Relaxed structures from a DFT study of these cases:
- Pt in place of one Si atom in the top plane of the Si/Ti-terminated Ti5Si3(0001) surface
- Pt in place of one Si atom 2.6 Å below the Si/Ti-terminated Ti5Si3(0001) surface
- Pt in place of one Si atom 5.1 Å below the Si/Ti-terminated Ti5Si3(0001) surface

They can include metastable forms, forms that only their symmetry keeps from distorting, and reference structures, such as a clean host or a free molecule. Many lattices were held, and may come from another functional. Learned potentials proposed many of the starting structures, and made any amorphous part.

A slab (1 Pt, 17 Si and 28 Ti atoms), relaxed in rev-vdW-DF2 with the first 16 atoms held:
46
Lattice="7.4436 0 0 -3.7218 6.4463 0 0 0 26.3" pbc="T T F"
Si 2.915 0 5.5
Ti 5.585 0 5.5
Ti 0.929 1.609 5.5
Si -1.458 2.524 5.5
Si 2.264 3.922 5.5
Ti -2.793 4.837 5.5
Ti 3.722 2.149 6.776
Ti 0 4.298 6.776
Ti 1.858 0 8.052
Si 4.529 0 8.052
Ti -0.929 1.609 8.052
Si 1.458 2.524 8.052
Si -2.264 3.922 8.052
Ti 2.793 4.837 8.052
Ti 3.722 2.149 9.328
Ti 0 4.298 9.328
Si 2.923 0 10.607
Ti 0.923 1.598 10.604
Si -1.461 2.53 10.602
Si 2.26 3.915 10.607
Ti -2.799 4.849 10.611
Ti 1.876 6.446 10.604
Ti 3.723 2.15 11.878
Ti -0.001 4.297 11.878
Ti -0.922 1.597 13.141
Ti 1.853 0.002 13.162
Si 4.522 -0.001 13.151
Si 1.461 2.53 13.151
Si -2.262 3.917 13.154
Ti 2.794 4.843 13.162
Ti 3.726 2.153 14.452
Ti -0.005 4.296 14.452
Si 2.954 0.009 15.737
Ti 0.922 1.574 15.658
Si -1.452 2.515 15.683
Si 2.237 3.893 15.737
Ti -2.8 4.849 15.692
Ti 1.898 6.435 15.658
Ti 3.786 2.203 17.134
Ti -0.079 4.269 17.134
Ti -0.828 1.433 18.031
Ti 1.822 0.047 18.108
Ti 2.769 4.892 18.108
Si 1.483 2.558 18.208
Si 0.765 6.441 18.207
Pt -2.286 3.959 18.326

A slab (1 Pt, 17 Si and 28 Ti atoms), relaxed in rev-vdW-DF2 with the first 16 atoms held:
46
Lattice="7.4436 0 0 -3.7218 6.4463 0 0 0 26.3" pbc="T T F"
Si 2.915 0 5.5
Ti 5.585 0 5.5
Ti 0.929 1.609 5.5
Si -1.458 2.524 5.5
Si 2.264 3.922 5.5
Ti -2.793 4.837 5.5
Ti 3.722 2.149 6.776
Ti 0 4.298 6.776
Ti 1.858 0 8.052
Si 4.529 0 8.052
Ti -0.929 1.609 8.052
Si 1.458 2.524 8.052
Si -2.264 3.922 8.052
Ti 2.793 4.837 8.052
Ti 3.722 2.149 9.328
Ti 0 4.298 9.328
Si 2.918 0 10.596
Ti 5.599 0 10.61
Ti 0.921 1.599 10.595
Si -1.46 2.532 10.603
Si 2.262 3.915 10.603
Ti 4.642 4.847 10.595
Ti 3.73 2.139 11.88
Ti 0.008 4.308 11.88
Ti 1.858 0 13.149
Ti 6.52 1.587 13.137
Ti 2.798 4.859 13.138
Si 4.516 0 13.208
Si 1.461 2.53 13.155
Si -2.261 3.916 13.155
Ti 3.715 2.145 14.446
Ti -0.007 4.301 14.446
Ti 5.744 0 15.634
Pt 3.023 0 15.742
Ti 0.899 1.607 15.701
Si -1.469 2.546 15.684
Si 2.253 3.9 15.684
Ti 4.62 4.839 15.701
Ti 3.761 2.265 17.202
Ti 0.038 4.181 17.202
Ti 1.943 0 18.03
Si 4.557 0 18.097
Ti -0.889 1.58 18.063
Ti 2.833 4.865 18.064
Si 1.487 2.47 18.362
Si -2.236 3.977 18.363

A slab (1 Pt, 17 Si and 28 Ti atoms), relaxed in rev-vdW-DF2 with the first 16 atoms held:
46
Lattice="7.4436 0 0 -3.7218 6.4463 0 0 0 26.3" pbc="T T F"
Si 2.915 0 5.5
Ti 5.585 0 5.5
Ti 0.929 1.609 5.5
Si -1.458 2.524 5.5
Si 2.264 3.922 5.5
Ti -2.793 4.837 5.5
Ti 3.722 2.149 6.776
Ti 0 4.298 6.776
Ti 1.858 0 8.052
Si 4.529 0 8.052
Ti -0.929 1.609 8.052
Si 1.458 2.524 8.052
Si -2.264 3.922 8.052
Ti 2.793 4.837 8.052
Ti 3.722 2.149 9.328
Ti 0 4.298 9.328
Si 2.913 0.003 10.598
Ti 5.613 0.015 10.589
Ti 0.902 1.593 10.589
Si 2.263 3.925 10.598
Ti -2.795 4.842 10.623
Si -1.466 2.538 10.661
Ti 3.698 2.143 11.867
Ti 0.017 4.315 11.867
Ti 1.825 0.045 13.167
Si 4.512 0.021 13.155
Ti -0.879 1.522 13.165
Si 1.447 2.549 13.154
Pt -2.247 3.891 13.19
Ti 2.77 4.888 13.167
Ti 3.684 2.143 14.451
Ti 0.024 4.327 14.451
Si -1.477 2.559 15.629
Si 2.94 0.006 15.732
Ti 5.621 0.014 15.709
Ti 0.899 1.586 15.708
Si 2.246 3.903 15.733
Ti -2.813 4.873 15.73
Ti 3.752 2.172 17.167
Ti -0.036 4.283 17.167
Ti 1.885 0.007 18.116
Ti -0.939 1.625 18.064
Ti 2.772 4.817 18.116
Si 4.558 0.001 18.274
Si 1.442 2.499 18.274
Si -2.295 3.974 18.348
